DFT results

Task: estimate the a switching path (energies and Berry phases in r2SCAN+U) result for MoO3 (space group Ama2).
Answer: intrinsic ferroelectric switching field Esw 4.7 MV/cm